First-principles data

Compound	Symmetry	Functional	Remark	Result
Ni2GaGe3	P-4m2	r2SCAN	-	ρ 7.46 g/cm3; E_compound − E_competing phases 36 meV/atom; E_coh 4.16 eV atom⁻¹; DOS(E_F) 0.32 per eV per atom
Ag₂In₂TeSe₃	C2, #5	HSE06	-	calculated direct gap E_g^dir 0.93 eV; calculated electronic band gap E_g with SOC included 0.82 eV
Ta₅Ge₂As	I4/mcm, #140	r2SCAN	-	compression modulus 214 GPa
AlVO₃ (0001)	R-3, #148	learned potential, on a structure that it relaxed and DFT didn't	-	ML-potential ΔE_ads(OH) on the ML-relaxed, not DFT-relaxed, structure -1.31 eV
BaGdCuO2(BO3)	P4bm	r2SCAN	the magnetic order is undecided	largest site-resolved magnetic moment 6.90 μB; net magnetization 0.00 T; FM stabilisation energy against the most favourable competing order -40 meV per magnetic atom
SmNi₂P₂	I4/mmm, #139	r2SCAN	-	V/N 14.4 A^3/atom
WPd7	Fm-3m	r2SCAN	-	compression modulus 216 GPa
SrSc₂S₄	Pnma, #62	r2SCAN	no self-trapped carrier was found	stabilisation energy of the self-trapped hole relative to the delocalised hole 0.00 eV
Sr₂MnHfO₆	I4/m, #87	r2SCAN	-	formation energy -3.14 eV atom⁻¹
GdBiS₃	Pnma, #62	r2SCAN	the magnetic order is undecided	net magnetization 0.00 Bohr magnetons per atom
Ir2In3	P-3m1	r2SCAN	-	calculated electronic band gap 0.00 eV
Hf₃Si (121)	P4₂/n, #86	r²SCAN+rVV10	-	surface energy 2.45 J m⁻²